## hexagonal tantalum diboride in P6/mmm, #191, point defect F<sub>i</sub>, at 1 bar F<sub>2</sub>, assuming no compound formation
RPBE on rescaled r2SCAN geometries results
remark: not checked against measurements; the real crystal is probably full of vacancies, unlike this ideal one
log10 of the equilibrium concentration of dissolved F in atoms per host atom at 100 °C: -54.9
log10 of the equilibrium concentration of dissolved F in atoms per host atom at 400 °C: -32.5
log10 of the equilibrium concentration of dissolved F in atoms per host atom at 800 °C: -22.0